Calculated properties

formula & symmetry & functional & result \\
\hline
B4BaCo4 & P42/n, #86 & DFT-r2SCAN & absolute value of the nuclear quadrupole coupling constant of cobalt 19.2 MHz; highest nuclear quadrupole resonance frequency of cobalt 3.86 MHz; B-site Vzz 1.27 ×10²¹ V/m²; (Vxx − Vyy)/Vzz at the B site 0.57; absolute value of the nuclear quadrupole coupling constant of boron 1.25 MHz; highest nuclear quadrupole resonance frequency of boron 0.655 MHz \\
Sr4SbPBr2 & P2/m & r2SCAN+rVV10 & density-of-states mass of conduction electrons 0.67 mₑ; 300 K effective density of conduction-band states NC 1.4e+19 per cm³; energy of the next conduction band above the lowest one 0.00 eV; effective hole mass 0.92 mₑ; mdh* 2.0 mₑ; NV (300 K) 7e+19 per cm³ \\
Al8EuFe4 & I4/mmm, #139 & DFT-r2SCAN & elastic stiffness C11 255 GPa; elastic stiffness C12 23.1 GPa; elastic stiffness C13 34.3 GPa; elastic stiffness C33 248 GPa; elastic stiffness C44 65.3 GPa; elastic stiffness C66 67.1 GPa \\
Cu15Rh2Sr2 & R-3m, #166 & DFT-r2SCAN & average volume per atom 14.2 Å³ per atom \\
Co5La2Si4 & Fmmm, #69 & DFT-r2SCAN & magnetization 0.26 T; electron spin polarisation at εF 27 % \\
A15 HgTi3 & - & DFT-r2SCAN & bulk modulus B0 122 GPa \\
Al2Mg2Zn3 & C2/m, #12 & DFT-r2SCAN & average atomic basin volume of magnesium from Bader analysis 6.1 Å^3; average atomic basin volume of zinc from Bader analysis 20.5 Å^3; average atomic basin volume of aluminum from Bader analysis 21.8 Å^3 \\
C4H4N2S2 & P21/c & r2SCAN+rVV10 & shear modulus of elasticity 5.2 GPa; Young's modulus 13.9 GPa; Poisson's ratio 0.33; calculated density 1.66 g cm⁻³; bulk modulus 12.7 GPa; Ranganathan–Ostoja-Starzewski anisotropy index 5.7 \\
Br8Fe2K3 & P-1, #2 & r2SCAN+U+rVV10 & average atomic basin volume of potassium from Bader analysis 23.2 Å^3; average atomic basin volume of iron from Bader analysis 13.1 Å^3; average atomic basin volume of bromine from Bader analysis 41.6 Å^3 \\
F6FeTi & Immm, #71 & r2SCAN+U & hole effective mass along [001] 9.1 mₑ; hole effective mass along a 19 mₑ; b-axis hole effective mass 21 mₑ \\
CaF5Pd & C2/c, #15 & DFT-r2SCAN & density-of-states mass of conduction electrons 3.5 mₑ; 300 K effective density of conduction-band states NC 1.7e+20 per cm³; gap to the next-higher conduction band in the same spin channel 0.25 eV; effective hole mass 1.4 mₑ; mdh* 5.1 mₑ; NV (300 K) 2.8e+20 per cm³ \\
C3H12N12O2 & P-1 & r2SCAN+rVV10 shifted to the HSE06 gap & n (λ = 589 nm, E at 29° to a) 1.60; refractive index at 589 nm for light polarized at 37° to b 1.72; refractive index at 589 nm at 53° to the c axis 1.92 \\